First-principles data

a-HfO2 (6.7 OH nm⁻²) with adsorbed Mo(CO)5 formed from Mo(CO)6 by release of CO, reaction Mo(CO)5* + H2 → Mo(CO)4(H2)* + CO, 1.19 nm² cell by HSE06-D3(BJ)//r2SCAN+rVV10 (remark: not checked against measurements; one patch of a glass that a learned potential made) => reaction energy from the separated reactants to the adsorbed products 0.57 eV, ΔE_rxn (separated reactants → separated products) 1.01 eV, gaseous product desorption energy 0.44 eV